Within r2SCAN, ScTaRu2 (P4/mmm) is found to have a worst-axis ρ0λ of 30.0 ×10⁻¹⁶ Ω m².